formula, symmetry, theory, DOS within ~0.2 eV of EF [states/eV per atom]
Zr3PdCu2Al3, "P-62m, No. 189", rMS-RPBEl, 0.491